Crystal  Functional  Remark  Thermodynamic energy threshold E$_{thr}$ at 0 K [eV]
gas-phase dissociative electron attachment e⁻ + TiCpCl2 → TiCpCl + Cl⁻  CCSD(T)//ωB97X-D3(BJ)  not checked against measurements  1.03